Computed values

Compound	Space group	Case	Functional	Remark	Surface energy [J/m²]
InGa2Sb3	I-4m2	(100) surface, 8.8 Å film	r2SCAN+rVV10	doubtful: it includes the strain energy of another functional's geometry	0.61